First-principles data

compound; space group; theory; electronic density of states at the Fermi level N(E_F) [per eV per atom]
Mg6CuZn; I4/mmm; r2SCAN; 0.36
Mg8CuZn2; C2/m; r2SCAN; 0.29
AgPdTe; F-43m; r2SCAN; 0.47
Y6SnSb5; C2/m; r2SCAN+rVV10; 0.27
Zr3CoIr2Ga2Al; Amm2; r2SCAN; 0.47
MgRu2Al10; Cmcm; r2SCAN; 0.25
Sc2ZnAl5; Pbam; r2SCAN; 0.30
LaMg2Al9; R-3m; r2SCAN; 0.46